Calculated properties

Calculations on ordered Mg0.75Zn0.25O (Imm2) with MACE-MPA-0 (machine-learned potential) yield a volume of 11.4 A^3/atom.